Computed values

| formula | case | method | remark | result |
|---|---|---|---|---|
| a-Si3N4 with an areal density of 4.3 per nm² for NH2 and 4.3 per nm² for NH | reaction N-H* + MoO2Cl2 → N-MoO2Cl* + HCl at a full inhibitor layer of pinacolborane (bound by HBpin + H* → BC6H12O2* + H2; 1.7 per nm²), less one molecule per cell,, surface cell area 1.16 nm², p = 10 Pa | transition-state theory on rev-vdW-DF2//r2SCAN+rVV10 | not checked against measurements; its edge-sharing tetrahedra may be unusually reactive; one patch of a glass that a learned potential made; the slab has a lower form; with estimated vibrations | Arrhenius activation energy of the reaction from the adsorbed state (400 °C) 1.21 eV; log10 of the rate constant of the reaction from the adsorbed state in s⁻¹ (400 °C) 4.2; log10 of the reverse rate constant in s⁻¹ (400 °C) 10.0; Arrhenius activation energy of desorption of the gaseous product (400 °C) 0.47 eV; log10 of the rate constant of desorption of the gaseous product in s⁻¹ (400 °C) 11.8; log10 of the reaction probability per collision (400 °C) -3.5 |
| bare TiN(100) slab | reaction MoCl5 → MoCl5* (between the inhibitors) at a full inhibitor layer of benzotriazole (bound by benzotriazole → C6H4N3* + ½ H2; 5.0 per nm²), less one molecule per cell,, surface cell area 1.78 nm², p = 10 Pa | transition-state theory on rev-vdW-DF2//r2SCAN+rVV10 | not checked against measurements; from a constrained structure, not a true saddle; its electronic state is in doubt; the adsorbed precursor is ionized, so this holds only at about one per cell; the top may be a constrained point on the way into the layer; with estimated vibrations | Arrhenius activation energy of the reaction from the adsorbed state (400 °C) 1.72 eV; log10 of the rate constant of the reaction from the adsorbed state in s⁻¹ (400 °C) -0.7; log10 of the forward rate per site in s⁻¹, ignoring the reverse reaction (400 °C) -7.7 |
| SiOCH model surface of methylated a-SiO2 (2.8 Si-CH3/nm², 1.4 OH/nm²) | reaction O-H* + Ru(EtCp)2 → O-Ru(EtCp)* + EtCpH (Ru(EtCp)2 = bis(ethylcyclopentadienyl)ruthenium) at a full inhibitor layer of methanesulfonic acid (bound by MeSO3H + OH* → CH3SO3* + H2O; 0.7 per nm²), surface cell area 1.45 nm², p = 10 Pa | transition-state theory on optB88-vdW//r2SCAN+rVV10 | not checked against measurements; one patch of a glass that a learned potential made; the slab may have a lower form; with estimated vibrations | Arrhenius activation energy of the reaction from the adsorbed state (250 °C) 2.10 eV; log10 of the rate constant of the reaction from the adsorbed state in s⁻¹ (250 °C) -7.1; log10 of the reverse rate constant in s⁻¹ (250 °C) 7.2; Arrhenius activation energy of desorption of the gaseous product (250 °C) 1.32 eV; log10 of the rate constant of desorption of the gaseous product in s⁻¹ (250 °C) 6.5; log10 of the reaction probability per collision (250 °C) -18.8 |
| bare (110) face of tungsten | reaction Hf(NMe2)4 → C8H23HfN4* + H* (by C-H scission; Hf(NMe2)4 = tetrakis(dimethylamido)hafnium) at a full inhibitor layer of trimethylamine (bound by NMe3 → C3H8N* + ½ H2; 3.4 per nm²), less one molecule per cell,, surface cell area 1.48 nm², p = 10 Pa | transition-state theory on rev-vdW-DF2//r2SCAN+rVV10 | not checked against measurements; with estimated vibrations | Arrhenius activation energy of the reaction from the adsorbed state (250 °C) 0.87 eV; log10 of the rate constant of the reaction from the adsorbed state in s⁻¹ (250 °C) 0.1; log10 of the reverse rate constant in s⁻¹ (250 °C) -0.1; log10 of the reaction probability per collision (250 °C) -13.0 |
| bare Ru(0001) | reaction Ru(tmm)(CO)3 → C7H5O3Ru* + H* (by C-H scission; Ru(tmm)(CO)3 = tricarbonyl(trimethylenemethane)ruthenium) at a full inhibitor layer of pentanenitrile (bound by BuCN → C5H8N* + ½ H2; 2.5 per nm²), less one molecule per cell,, 1.57 nm² cell, gas at 10 Pa | transition-state theory on optB88-vdW//r2SCAN+rVV10 | not checked against measurements; with estimated vibrations | Arrhenius activation energy of the reaction from the adsorbed state (250 °C) 0.51 eV; log10 of the rate constant of the reaction from the adsorbed state in s⁻¹ (250 °C) 8.2; log10 of the reverse rate constant in s⁻¹ (250 °C) 8.7; log10 of the reaction probability per collision (250 °C) 0.0 |
| amorphous HfO2 with 6.7 OH per nm² | reaction [C4H9S]* + Hf(MeCp)2Me(OMe) → Me* + [C4H9S]Hf(MeCp)2(OMe) (Hf(MeCp)2Me(OMe) = methoxo(methyl)bis(methylcyclopentadienyl)hafnium) at a full inhibitor layer of butanethiol (bound by BuSH + OH* → C4H9S* + H2O; 3.3 per nm²), 1.19 nm² cell, gas at 10 Pa | transition-state theory on ωB97M-V//r2SCAN+rVV10 | not checked against measurements; one patch of a glass that a learned potential made; with estimated vibrations | Arrhenius activation energy of the reaction from the adsorbed state (250 °C) 1.59 eV; log10 of the rate constant of the reaction from the adsorbed state in s⁻¹ (250 °C) -4.8; log10 of the reverse rate constant in s⁻¹ (250 °C) 8.9; log10 of the reaction probability per collision (250 °C) -12.6 |